DFT results

| compound | symmetry | theory | B_0 [GPa] |
|---|---|---|---|
| Ga2Cu3Y | P6_3/mmc, no. 194 | PET-OMAD-S (machine-learned potential) | 96 |
| Mo10Nb3TaTi2 | Pmmm, no. 47 | MACE-MPA-0 (machine-learned potential) | 243 |